Calculated properties

RPBE//r2SCAN+rVV10 gives initially bare ZrN(100), after adsorbing 2.4 O per nm² (0.84 nm² cell) (remark: a rebuilt layer, which a real surface needn't reach) an electron work function of 3.17 eV and a work function change upon surface modification of 1.04 eV. HSE06 gives aluminum-site cadmium (Cd_Al) in aluminium nitride (charge +1, spin 1, about C1 symmetry, nucleus: N with 3 Al at 1.89 to 1.92 Å and 1 Cd at 2.20 Å, with the most spin, mean of 2 alike) an integrated p spin density inside the atomic PAW sphere of 0.368 electrons. r²SCAN gives an O atom (bonded to 2 In and 2 Zn; 3.51 Å from the defect) at an O vacancy with one H 3.0 Å away (charge -1; as H on metal; the missing O was bonded to 1 In, 1 Ga and 1 Zn; the metals nearest to the vacant site are Zn at 1.6 Å, In at 2.0 Å, Ga at 2.5 Å, Zn at 3.1 Å and Zn at 3.5 Å) in a-InGaZnO4 cooled at a rate of 270 × 10¹² K/s (remark: not checked against measurements; a learned potential made the glass; it may ionize in a larger cell; metals trap two of the electrons, and in HSE06 such forms are almost never as stable as charge +1; includes a lasting rearrangement of the glass; without the cell's charged background, about 0.2 eV higher per unit of positive charge; with the core hole its sign may differ) an O 1s BE shift (initial state only) vs. mean O BE of the defect-free film of -0.19 eV and an O 1s binding energy shift in the initial-state approximation, relative to the same atom without the defect of -0.25 eV. r2SCAN+rVV10 + harmonic transition-state theory gives an O DB with two Hf back bonds near the amorphous HfO2/monolayer MoS2 interface (1.2 Å into the amorphous HfO2 from interface 1, total charge 0, reaction: O-H → bare O + H on a nearby anion) (remark: one path at one site in one model; only H's modes are counted; no tunnelling; not checked against measurements) a forward H/D kinetic isotope effect at 125 °C of 3.7 and a forward H/D kinetic isotope effect at 400 °C of 2.4. RPBE ΔSCF on r2SCAN+rVV10 geometries predicts that a C atom (bonded to H, 2 C and Ru, and to Ti of the surface) of intact adsorbed RuCp2 on bare C54-TiSi2(001) (coverage 0.64 per nm²) (remark: not checked against measurements; the thin slab distorts; the surface is metastable, as it has a lower form; partly dissociated, with a bond stretched by over 18%; a bond of the surface opens) has a C 1s CLS (reference: C bonded to H, 2 C and Ru in RuCp2 gas, adsorbate-free surface WF added) of -1.95 eV. r²SCAN gives Ru (space group Fm-3m) (in biaxial tension in (110), equal strains in the plane, free along its normal) a frequency of the softest non-translational phonon mode in a small supercell under 2% biaxial strain (negative values denote imaginary modes) of 2.21 THz. r2SCAN + T-matrix predicts that a nitrogen interstitial defect (N_i) in zincblende Ge0.5Si0.5 (ordered cell, defect charge +1) (remark: not checked against measurements; rough, as its electronic state depends on the k-points; the real, disordered material conducts heat much less well) has a first (lowest) phonon-scattering resonance frequency, from phase shifts, whether sharp or broad of 1.7 THz. HISS predicts that an Si vacancy containing added H near the interface of Si3N4 with the (001) face of Si (3.8 Å from interface 1 on the Si side) (remark: one site in one model; the defect moves or rebonds away from this site; includes a wider rearrangement of the stack; the carrier is trapped on other atoms nearby; the passivant doesn't stay bonded at the defect; not checked against measurements) has a passivation energy relative to H2 molecules (negative if exothermic) with the Fermi level at Si midgap of -0.25 eV. HSE06 gives the scandium-titanium pair (Sc_Si–Ti_Si) in 4H-carborundum (space group P6_3mc, hexagonal) (4H polytype, charge 0, spin 1/2, on the quasi-cubic site of Si and the quasi-cubic site of Si, about C1 symmetry, nucleus: Ti with 4 C at 1.93 to 2.02 Å, part of the defect, 5.13 Å from the atom with the most spin) (remark: transition-metal guests' couplings missed their lab check) an isotropic hyperfine parameter a for ⁴⁷Ti of 0.05 MHz and an A_dip(⁴⁷Ti) (A∥ = A_iso + 2A_dip) of 0.03 MHz. HISS + transition-state theory with r2SCAN prefactors predicts that interstitial F in amorphous In-Ga-Zn-O with an In:Ga:Zn atomic ratio of 1:3:2 (per-site values, averaged) (remark: a learned potential made the glass; not checked against measurements; a lower hop is often missed; one hop doesn't show how mobile it is) has a log10 of the lowest-barrier hop rate per second, charge -1, F moving to another site, at 100 °C of -4.0, a log10 of the lowest-barrier hop rate per second, charge -1, F moving to another site, at 250 °C of 0.9 and a log10 of the lowest-barrier hop rate per second, charge -1, F moving to another site, at 400 °C of 3.6. PBEsol on HSE06 geometries gives the yttrium-zirconium pair (Y_La–Zr_La) in hexagonal lanthanum sesquioxide (charge 0, spin 1/2, about Cs symmetry, nucleus: La with 7 O at 2.39 to 2.79 Å, 3.5 Å from the atom with the most spin, mean of 2 alike) (remark: this charge is never the stable one; the isotropic part lacks core polarization) an isotropic part of the ¹³⁹La hyperfine tensor of 3.99 MHz and a ¹³⁹La dipolar hyperfine term A_dip (A∥ = A_iso + 2A_dip) of 4.12 MHz. binary-encounter-Bethe (BEB) theory on Hartree-Fock orbitals with an ωB97M-V threshold predicts that gaseous MgCl(NEtMe) (name: chloro(ethylmethylamido)magnesium) (remark: not checked against measurements) has an electron ionization (EI) cross-section peak energy of 70 eV. harmonic transition-state theory on r2SCAN+rVV10//rev-vdW-DF2 predicts that the elementary step CF2C(O)CC(CF)O* → CC(O)CC(CF2)O* + F* on the Al/Cu-terminated η2-CuAl(001) surface, with cell axes ordered b < c < a (remark: the same calculation in rev-vdW-DF2 missed its lab check on barriers; no saddle, as the path falls straight to the products) has a 200 °C forward rate constant, log10(k/s⁻¹) of 13.0, a 300 °C forward rate constant, log10(k/s⁻¹) of 13.1, a 400 °C forward rate constant, log10(k/s⁻¹) of 12.9 and a 300 °C reverse rate constant per site at unit coverages, log10(k/s⁻¹) of -9.0. r²SCAN predicts that C at a vacancy trap on the Nb sublattice of niobium subnitride (space group P-31m, trigonal) (C coordinated by 5 Nb and 2 N) (remark: rough, from a coarse k-mesh) has a relaxation volume of -0.3 Å³. r2SCAN+rVV10 predicts that initially bare Ge(100), with buckled dimers (p(2×2)), after adsorbing 6.3 HCl per nm² (1.28 nm² cell) (remark: a rebuilt layer, which a real surface needn't reach) has a mean Bader charge before the modification (lifted surface Ge bonded to 1 Cl and 2 H of the added atoms) of 0.03 e and a mean Bader charge after the modification (lifted surface Ge bonded to 1 Cl and 2 H of the added atoms) of 1.20 e. harmonic transition-state theory on optB88-vdW//rev-vdW-DF2 gives the reaction Al(CH3)2* → Al(CH3)* + CH3* on Al/Cu-terminated θ-CuAl2(101) (remark: the same calculation in rev-vdW-DF2 missed its lab check on barriers) a 200 °C forward rate constant, log10(k/s⁻¹) of 5.5, a 300 °C forward rate constant, log10(k/s⁻¹) of 6.6, a 400 °C forward rate constant, log10(k/s⁻¹) of 7.3 and a 300 °C reverse rate constant per site at unit coverages, log10(k/s⁻¹) of 7.3. transition-state theory on PBEsol with r2SCAN+rVV10's prefactor predicts that F single adatom on wurtzite-structure ZnO (10-10), no adsorbates (remark: the same calculation in r2SCAN+rVV10 missed its lab check on barriers) has a per-path rate constant for hopping in the lowest-barrier direction at 25 °C of 3.7e+07 s⁻¹, a per-path rate constant for hopping in the lowest-barrier direction at 100 °C of 4.5e+08 s⁻¹, a per-path rate constant for hopping in the lowest-barrier direction at 250 °C of 7.5e+09 s⁻¹ and a per-path rate constant for hopping in the lowest-barrier direction at 400 °C of 3.6e+10 s⁻¹. PBEsol predicts that wurtzite AlN doped with Si (6.25% of cation sites), charge-compensated by cation vacancies (2.08% of cation sites) (Al44Si3N48 SQS (one configuration), (0001) film strained biaxially by 0%, homogeneous +P to -P or reverse switching through the layered hexagonal structure) (remark: not checked against measurements) has a transition-state energy for polarization switching, relative to the initial polar state of 370.3 meV per formula unit, a ΔE between final and initial polarization states, E_final − E_initial, with dopants kept on their original sites of -0.2 meV per formula unit and a half the switched polarization along c of 135.5 μC cm⁻². HSE06 gives hafnium-site antimony (Sb_Hf) in hafnon (hafnium(IV) silicate) (charge -2, spin 1/2, about D2d symmetry, nucleus: O with 1 Si at 1.61 Å and 1 Hf at 2.03 Å, 2.64 Å from the atom with the most spin, mean of 4 alike) (remark: this charge is never the stable one) an integrated p spin density inside the atomic PAW sphere of 0.039 electrons. r2SCAN+rVV10 predicts that a ferroelectric Pca2_1 Hf0.5Zr0.5O2(001) film sandwiched between Ru(0001) electrodes under short-circuit conditions (single-domain ordered-alloy slab with 8 cation planes, hexagonal close-packed ruthenium strained to match it, abrupt contacts, P = 0 for cubic fluorite) (remark: this method missed its lab check; the electrode is strained by up to 5.9%; includes any change in the interface's bonding) has a ΔΦ_B for electrons (P away from electrode − P toward electrode) of -0.48 eV and an effective screening length of the metal–ferroelectric interface of -0.035 angstrom. HSE06 on r2SCAN+rVV10 geometries predicts that antipolar orthorhombic (Pbca) HfO2 doped with 6.25 cat.% Y, charge-compensated by oxygen vacancies on 1.56% of the O sites (film constrained in plane to the (111) net of the polar phase, biaxially strained by -3%, own lowest-energy orientation, alloy modeled by one Hf30Y2O63 SQS) (remark: not checked against measurements) has an offset of the highest occupied level from that of the polar Pca2_1 film, aligned at the anions of -0.18 eV and an anion-aligned conduction band edge, with the polar Pca21 film's conduction band edge as zero of 0.46 eV. r²SCAN gives ruthenium-site platinum (Pt_Ru) in ruthenium monosilicide (space group Pm-3m, cubic) (remark: not checked against measurements; may not be converged with the cell's size) a solution energy of Pt relative to bulk Pt and bulk Ru of 1.49 eV. HSE06 predicts that the magnesium-silicon pair (Mg_Al–Si_Al) in theta-aluminum(III) oxide (charge -1, spin 1/2, on the Al site with 4 O at a mean 1.77 Å and the Al site with 6 O at a mean 1.93 Å, about C1 symmetry, nucleus: Al with 6 O at 1.86 to 2.00 Å, 3.27 Å from the atom with the most spin) (remark: this charge is never the stable one; the isotropic part lacks core polarization) has an isotropic hyperfine parameter a for ²⁷Al of 47.9 MHz and an axial part b of the aluminum-27 hyperfine interaction (A∥ = A_iso + 2b) of 2.21 MHz. HSE06 gives an O vacancy with added H and OH near the interface of nitrided SiO2 on the polar faces of 4H-SiC (0.9 Å into the amorphous SiO2 from interface 1, the Si face, (0001), of 4H-SiC against nitrided SiO2) (remark: one site in one model) a spin-only total magnetic moment of the supercell, charge state 0 of 0.00 μ_B.